KMgP in Cmme, Ca substituting for K, under -4.5% of biaxial strain in the (110) plane (on the ordered crystal's own axes), 1 in 8 | GGA-PBE | theoretical widest band gap in the vicinity of the Fermi level 1.665 eV | theoretical energy separation between the highest filled and lowest empty states 0.000 eV
ordered BiTe0.5Se0.5 in #156 | rev-vdW-DF2 | lattice parameter a 4.356 Å | lattice parameter c 23.54 Å